First-principles data

PBEsol gives Ir5Pd (P4/mmm) (remark: without LO-TO splitting) a highest-frequency Γ mode without LO–TO splitting of 206 cm-1. SevenNet-0 (machine-learned potential) gives NiAgCu6 intermetallic (P2/m, no. 10) (remark: without LO-TO splitting) a highest-frequency Γ mode without LO–TO splitting of 257 cm-1. PBEsol gives V10Os (C2/m) (remark: without LO-TO splitting) a highest-frequency Γ mode without LO–TO splitting of 291 cm-1. r2SCAN+D3(BJ) predicts that BrIN2Ti2 (Pmm2, no. 25) (remark: without LO-TO splitting) has a highest-frequency Γ mode without LO–TO splitting of 646 cm-1.